Simulation summary

We ran HSE06 on FeB-type ZrSi(110) (film 9.9 angstroms in thickness) (remark: doubtful: it includes the strain energy of another functional's geometry) and found that its surface energy σ is 1.94 J/m².

When Y2Se3(010) [C2/c] (film 12.0 angstroms in thickness) is calculated with r2SCAN, the surface energy σ is 0.47 J/m².

We ran MACE-MPA-0 (machine-learned potential) on KMnCl3(010) [P21/m] (film 7.8 angstroms in thickness) (remark: not the ground state) and found that its surface energy σ is 0.11 J/m².

We ran HSEsol on TaIrZn2(100) [I-4m2] (film 4.2 angstroms in thickness) (remark: doubtful: it includes the strain energy of another functional's geometry) and found that its surface energy σ is 2.05 J/m².

We ran r2SCAN on TaNiSi(11-20) [R-3m] (film 3.9 angstroms in thickness) and found that its surface energy σ is 2.11 J/m².

We ran PBEsol on Ba2NbO4(001) [I4/mmm] (film 13.2 angstroms in thickness) and found that its surface energy σ is 0.49 J/m².

We ran PBEsol on RuRh2Pd(110) [P4/mmm] (film 3.8 angstroms in thickness) and found that its surface energy σ is 2.72 J/m².

When the (110) surface of Sr3In2As4 [C2/m] (12.1 Å film) is calculated with HSE06, the surface energy σ is 0.54 J/m².